DFT results

Within GGA-PBE, the (001) facet of ordered Sn0.5Ge0.5 in Pmma (12.5 Å layer with hydrogen surface passivation) is found to have a vacuum work function of 4.62 eV.

A sheet of GeSb2Se2Te2 in R3m (2 layers) was studied in r²SCAN (remark: doubtful), where its vacuum work function equals 3.84 eV.

A (11-20) film of In2PAs (about 10 Å thick ({110} on the underlying cubic axes), with Sb for the outermost In) was studied in r2SCAN+D3(BJ), where its vacuum work function equals 4.79 eV.

When Hf (P63/mmc) is measured, the work function is 3.6 eV (Richardson value, thermionic emission). The (10-10) facet of hcp Hf in P63/mmc (16.4 Å thick) was studied in r²SCAN, where its vacuum work function equals 3.89 eV.

The (001) facet of FeSb2 in Pnnm (4.7 Å thick) was studied in GGA-PBEsol, where its vacuum work function equals 4.21 eV.

The (110) facet of B2 HgLa (13.8 Å thick) was studied in GGA-PBE, where its vacuum work function equals 3.14 eV.

Within GGA-PBE, the (111) facet of Cu3Au-type Pt3Mn (4.5 Å thick) is found to have a vacuum work function of 5.18 eV.

Within r²SCAN, an ultrathin sheet of PtTiSe3Te (remark: doubtful) is found to have a vacuum work function of 4.51 eV.